First-principles data

gaseous SiMe2Br2, name: dibromodimethylsilane by G0W0@ωB97X-D3(BJ)//ωB97X-D3(BJ) (remark: not checked against measurements) -> binding energy of the occupied level numbered 10 from the HOMO, degenerate sets counted once 22.9 eV, binding energy of the occupied level numbered 11 from the HOMO, degenerate sets counted once 23.2 eV, binding energy of the occupied level numbered 12 from the HOMO, degenerate sets counted once 23.8 eV, binding energy of the occupied level numbered 13 from the HOMO, degenerate sets counted once 24.5 eV